Hf₂Sr₃O₇ (Ccce, #68)
functional: DFT-r2SCAN
mean Bader charge (Sr): 1.61 e
mean Bader charge (Hf): 2.67 e
mean Bader charge (O): -1.45 e

Co2RhTa4Se12 (C2/m)
functional: r2SCAN+rVV10
mean Bader charge (Co): 0.23 e
mean Bader charge (Rh): 0.09 e
mean Bader charge (Ta): 1.74 e
mean Bader charge (Se): -0.63 e

Sr3Sn4Bi (I4/mcm)
functional: DFT-r2SCAN
field gradient Vzz (Sn): 5.69 ×10²¹ V/m²
field gradient's asymmetry (Sn): 0.08
field gradient Vzz (Bi): 7.78 ×10²¹ V/m²
field gradient's asymmetry (Bi): 0.00
quadrupole coupling size (Bi): 79.4 MHz
highest NQR line (Bi): 13.2 MHz

Cs3Gd2Cl9 (P-3m1)
functional: r2SCAN+rVV10
electron density of states mass: 35 m_e
effective density of conduction states at 300 K: 5.2e+21 per cm³
distance to the next conduction band of its spin: 0.04 eV
hole mass: 2.8 m_e
hole density of states mass: 7.7 m_e
effective density of valence states at 300 K: 5.3e+20 per cm³